* BaMgSi (P6₃/mmc, no. 194): HSE06 computed band gap 0.0 eV
* MnNi₃Pd₃Pt (P4̄m2, no. 115), same cell size and shape as MnFe₃PtNi₃: r2SCAN (remark: doubtful) computed band gap 0.0 eV